DFT results

Si(SiH3)F2-H + H2O2 reaction (aqueous Si-H oxidation, cluster model of Si), 3 more waters included explicitly, 1 mol dm⁻³ etchant, oxidation proceeds stepwise
functional: ωB97M-V/C-PCM//B3LYP-D4
remark: this method missed its lab check
complexation free energy at 25 °C (reactant complex minus separated reactants): 23.6 kJ mol⁻¹
free energy of TS1 (Si–O formation with H transfer) relative to the isolated reactants at 25 °C: 39.4 kJ mol⁻¹
G(adduct intermediate) − G(separated reactants) at 25 °C: 40.5 kJ mol⁻¹
ΔG_PC relative to isolated reactants (T = 25 °C): -437.4 kJ mol⁻¹

aqueous-phase scission of the Si-O linkage by H2SO4 in the Si(CH3)(OH)2-OSiH3 cluster representing a low-κ SiCOH dielectric, microsolvated by 3 additional H2O, c(preassociated etchant) = 1 mol/L, associative path
functional: r2SCAN-D4/SMD//B3LYP-D4
remark: this method missed its lab check
complexation free energy at 25 °C (reactant complex minus separated reactants): 6.9 kJ mol⁻¹
free energy of TS1 (Si–O formation with H transfer) relative to the isolated reactants at 25 °C: 62.6 kJ mol⁻¹
G(adduct intermediate) − G(separated reactants) at 25 °C: 56.3 kJ mol⁻¹
ΔG(TS2, Si–O cleavage + H transfer) vs. separated reactants at 25 °C: 78.3 kJ mol⁻¹
ΔG_PC relative to isolated reactants (T = 25 °C): 29.3 kJ mol⁻¹

Ge-O bond breaking by H3PO4(aq) in GeO2 modeled as a Ge(OH)F2-OGe(OH)3 cluster, 3 additional explicit water molecules, 1 M etchant, associative mechanism
functional: r2SCAN-D4/SMD//B3LYP-D4
remark: this method missed its lab check
complexation free energy at 25 °C (reactant complex minus separated reactants): -5.1 kJ mol⁻¹
ΔG‡(TS1) vs. separated reactants (Ge–O formation, 25 °C): 3.5 kJ mol⁻¹
Gibbs free energy at 25 °C of adduct intermediate Int1 referenced to the infinitely separated reactants: -23.4 kJ mol⁻¹
ΔG_TS2 relative to the free reactants (Ge-O bond forming, T = 25 °C): -7.0 kJ mol⁻¹
relative Gibbs energy of the adduct INT2 (25 °C, separated reactants as zero): -23.3 kJ mol⁻¹
ΔG(TS3, H transfer) vs. separated reactants at 25 °C: -14.5 kJ mol⁻¹

aqueous cleavage of the Si-P bond of SiH2(OH)-PH2 (a cluster model of phosphorus-doped silicon) by HF2⁻, 3 additional explicit water molecules, 1 M etchant, associative mechanism
functional: r2SCAN-D4/SMD//B3LYP-D4
remark: this method missed its lab check
complexation free energy at 25 °C (reactant complex minus separated reactants): 13.2 kJ mol⁻¹
G(adduct intermediate) − G(separated reactants) at 25 °C: 28.9 kJ mol⁻¹
ΔG(TS2, Si–P cleavage + H transfer) vs. separated reactants at 25 °C: 26.5 kJ mol⁻¹
ΔG_PC relative to isolated reactants (T = 25 °C): -75.1 kJ mol⁻¹

Ga-O bond-breaking reaction in wet etching of Ga silicate (cluster model [Ga(OH)3-OSi(OH)3]⁻) by aqueous H3PO4, with 3 extra explicit water molecules and 1 M etchant, route where the new group first attaches to the metal
functional: LC-ωPBE-D3(BJ)/SMD//B3LYP-D4
remark: this method missed its lab check; includes the metal's uptake of water; the metal may hold too few waters; forms with a further bridge, which can be much lower, were left out
complexation free energy at 25 °C (reactant complex minus separated reactants): -20.4 kJ mol⁻¹
ΔG‡(TS1) vs. separated reactants (Ga–O formation, 25 °C): 4.3 kJ mol⁻¹
G(first intermediate) − G(separated reactants) at 25 °C (intermediate with the bond intact and a new non-water group on the metal): -39.2 kJ mol⁻¹
G_rel of the 2nd TS (H transfer, 25 °C, reference: reactants at infinite separation): -7.9 kJ mol⁻¹
G(INT2) − G(separated reactants) at 25 °C (bond intact, new non-aqua ligand on the metal): -9.5 kJ mol⁻¹
ΔG_PC relative to isolated reactants (T = 25 °C): -27.5 kJ mol⁻¹

silicon–oxygen bond rupture by the combined action of HF and HCl in water for the Si(CH3)(OH)2–OSiH3 cluster representing a low-k organosilicate, microsolvated by 3 additional H2O, c(preassociated etchant) = 1 mol/L, associative path
functional: r2SCAN-D4/SMD//B3LYP-D4
remark: this method missed its lab check
complexation free energy at 25 °C (reactant complex minus separated reactants): 11.1 kJ mol⁻¹
relative Gibbs free energy of TS1 (Si-F bond forming and 2 H transfers, 25 °C, separated reactants set to zero): 59.4 kJ mol⁻¹
Gibbs free energy at 25 °C of adduct intermediate Int1 referenced to the infinitely separated reactants: 29.9 kJ mol⁻¹
G_rel of the 2nd TS (H transfer, 25 °C, reference: reactants at infinite separation): 54.8 kJ mol⁻¹
relative Gibbs energy of the adduct INT2 (25 °C, separated reactants as zero): 47.9 kJ mol⁻¹
Gibbs energy of the third activated complex (breaking of the Si-O bond and transfer of H) minus that of the separated reactants at 25 °C: 54.6 kJ mol⁻¹

aqueous cleavage of the Si-O bond of SiF-O at a corner of the cube Si8O12, whose other corners bear H (a cluster model of SiO2) by water, 3 additional explicit water molecules, pure water, associative mechanism
functional: ωB97M-V/SMD//B3LYP-D4
remark: this method missed its lab check
complexation free energy at 25 °C (reactant complex minus separated reactants): 25.0 kJ mol⁻¹
ΔG‡(TS1) vs. separated reactants (Si–O formation, 25 °C): 50.7 kJ mol⁻¹
Gibbs free energy at 25 °C of adduct intermediate Int1 referenced to the infinitely separated reactants: 12.6 kJ mol⁻¹
relative Gibbs energy of the adduct INT2 (25 °C, separated reactants as zero): 25.1 kJ mol⁻¹
Gibbs energy of the third activated complex (breaking of the Si-O bond and transfer of H) minus that of the separated reactants at 25 °C: 63.3 kJ mol⁻¹
ΔG_PC relative to isolated reactants (T = 25 °C): 18.5 kJ mol⁻¹

H3PO4-assisted hydrolysis of the B-O bond in B(OH)2-OSi(OH)3 (a borosilicate glass cluster model) in aqueous solution, 3 additional explicit water molecules, 1 M etchant, associative mechanism
functional: PBE0-D3(BJ)/SMD//B3LYP-D4
remark: this method missed its lab check
complexation free energy at 25 °C (reactant complex minus separated reactants): 12.3 kJ mol⁻¹
ΔG‡(TS1) vs. separated reactants (B–O formation, 25 °C): 41.9 kJ mol⁻¹
Gibbs free energy at 25 °C of adduct intermediate Int1 referenced to the infinitely separated reactants: 35.7 kJ mol⁻¹
relative Gibbs energy of the adduct INT2 (25 °C, separated reactants as zero): 48.7 kJ mol⁻¹
ΔG_PC relative to isolated reactants (T = 25 °C): 21.1 kJ mol⁻¹

Si-O bond breaking by HF(aq) in SiO2 modeled as a Si(OSiH3)3-OH cluster, 3 additional explicit water molecules, 1 M etchant, associative mechanism
functional: LC-ωPBE-D3(BJ)/SMD//B3LYP-D4
remark: this method missed its lab check
complexation free energy at 25 °C (reactant complex minus separated reactants): 23.8 kJ mol⁻¹
relative Gibbs free energy of TS1 (Si-F bond forming and 2 H transfers, 25 °C, separated reactants set to zero): 62.8 kJ mol⁻¹
Gibbs free energy at 25 °C of adduct intermediate Int1 referenced to the infinitely separated reactants: 54.8 kJ mol⁻¹
Gibbs energy ΔG at 25 °C of transition state 2 (2 hydrogen transfers) referenced to infinitely separated reactants: 57.3 kJ mol⁻¹
relative Gibbs energy of the adduct INT2 (25 °C, separated reactants as zero): 31.7 kJ mol⁻¹
Gibbs energy ΔG of the Si–O bond-breaking transition state TS3 at 25 °C referenced to infinitely separated reactants: 44.8 kJ mol⁻¹

aqueous hydrolysis of the germanium model compound GeH(GeH3)(OH)-GeH3 at the Ge-Ge bond, in neat water with 3 additional explicit waters, direct route without adduct formation
functional: ωB97M-V/C-PCM//B3LYP-D4
remark: this method missed its lab check
complexation free energy at 25 °C (reactant complex minus separated reactants): 21.8 kJ mol⁻¹
relative Gibbs free energy of TS1 (Ge-O bond making, Ge-Ge bond breaking, 25 °C, separated reactants = 0): 151.2 kJ mol⁻¹
ΔG(separated reactants → intermediate) at 25 °C, with the bond cleaved and a new substituent on the central atom: 135.7 kJ mol⁻¹
ΔG_PC relative to isolated reactants (T = 25 °C): 14.6 kJ mol⁻¹

aqueous oxidation of the Si-Si bond of Si(OH)-Si at a corner of a ten-atom cage cut from silicon and capped with H, as on a (111) face (a cluster model of silicon) by HO2⁻, 3 more waters included explicitly, 1 mol dm⁻³ etchant, oxidation proceeds stepwise
functional: ωB97M-V/SMD//B3LYP-D4
remark: this method missed its lab check
complexation free energy at 25 °C (reactant complex minus separated reactants): -9.9 kJ mol⁻¹
ΔG‡(TS1) vs. separated reactants (Si–O formation, 25 °C): 26.2 kJ mol⁻¹
G(adduct intermediate) − G(separated reactants) at 25 °C: -0.5 kJ mol⁻¹
relative Gibbs energy of TS2 at 25 °C (forming Si-O, breaking Si-Si and O-O, transferring H, separated reactants = 0): 16.9 kJ mol⁻¹
ΔG_PC relative to isolated reactants (T = 25 °C): -511.9 kJ mol⁻¹

the aqueous cleavage of the Si-H bond of SiH(SiH3)2-H (a cluster model of silicon) by F⁻, no further explicit waters, etchant at 1 mol/L
functional: r2SCAN-D4/SMD//B3LYP-D4
remark: this method missed its lab check; with so few waters the separated reactants lie too high, so the etchant seems too reactive
complexation free energy at 25 °C (reactant complex minus separated reactants): 14.9 kJ mol⁻¹
ΔG_PC relative to isolated reactants (T = 25 °C): 59.9 kJ mol⁻¹

hydrolytic cleavage of the germanium–silicon bond of the SiGe model compound Ge(SiH3)(OH)2-SiH3 by H3O⁺ in aqueous acid, explicit solvation by 3 extra waters, 1 molar etchant, direct channel, not via an adduct
functional: LC-ωPBE-D3(BJ)/SMD//B3LYP-D4
remark: this method missed its lab check; probably too high, as the hydronium must stay beside the bond
complexation free energy at 25 °C (reactant complex minus separated reactants): 22.4 kJ mol⁻¹
ΔG(25 °C) for separated reactants → TS (Ge–Si cleavage with Ge–O formation and 3 H transfers): 205.5 kJ mol⁻¹
ΔG_PC relative to isolated reactants (T = 25 °C): 7.9 kJ mol⁻¹

aqueous-phase reaction of OH⁻ with Si(SiH3)(OH)2-SiH3 (Si cluster model) that breaks the Si-Si bond, 3 additional explicit water molecules, 1 M etchant, associative mechanism
functional: ωB97M-V/SMD//B3LYP-D4
remark: this method missed its lab check
complexation free energy at 25 °C (reactant complex minus separated reactants): -10.8 kJ mol⁻¹
ΔG‡(TS1) vs. separated reactants (Si–O formation, 25 °C): 33.4 kJ mol⁻¹
Gibbs free energy at 25 °C of adduct intermediate Int1 referenced to the infinitely separated reactants: 8.1 kJ mol⁻¹
Gibbs free energy of TS2 (Si–Si bond cleavage) relative to the separated reactants at 25 °C: 10.3 kJ mol⁻¹
G(INT2) − G(separated reactants) at 25 °C (bond broken, new group on the center): -27.8 kJ mol⁻¹
ΔG(TS3, H transfer) vs. separated reactants at 25 °C: -15.8 kJ mol⁻¹

aqueous-phase reaction of OH⁻ with SiH2(OH)-SiH(SiH3)2 (Si cluster model) that breaks the Si-Si bond, explicit solvation by 3 extra waters, 1 molar etchant, direct channel, not via an adduct
functional: DLPNO-CCSD(T)/CBS//B3LYP-D4 plus ωB97M-V/SMD solvation
remark: this method missed its lab check
complexation free energy at 25 °C (reactant complex minus separated reactants): -18.4 kJ mol⁻¹
Gibbs free energy of TS1 (Si–O formation, Si–Si cleavage and H transfer) relative to the separated reactants at 25 °C: 65.3 kJ mol⁻¹
ΔG(separated reactants → intermediate) at 25 °C, with the bond cleaved and a new substituent on the central atom: -27.7 kJ mol⁻¹
G_rel of the 2nd TS (H transfer, 25 °C, reference: reactants at infinite separation): -13.8 kJ mol⁻¹
ΔG_PC relative to isolated reactants (T = 25 °C): -93.1 kJ mol⁻¹

the aqueous cleavage of the Si-Ge bond of SiH2(OH)-Ge(GeH3)3 (a cluster model of SiGe) by OH⁻, 3 further explicit waters, etchant at 1 mol/L, associative path
functional: PBE0-D3(BJ)/SMD//B3LYP-D4
remark: this method missed its lab check
complexation free energy at 25 °C (reactant complex minus separated reactants): -14.0 kJ mol⁻¹
ΔG‡(TS1) vs. separated reactants (Si–O formation, 25 °C): 45.3 kJ mol⁻¹
Gibbs free energy at 25 °C of adduct intermediate Int1 referenced to the infinitely separated reactants: 16.1 kJ mol⁻¹
free energy of the second transition state (Si–Ge bond breaking) relative to the isolated reactants at 25 °C: 21.5 kJ mol⁻¹
G(INT2) − G(separated reactants) at 25 °C (bond broken, new group on the center): -45.5 kJ mol⁻¹
ΔG(TS3, H transfer) vs. separated reactants at 25 °C: -17.7 kJ mol⁻¹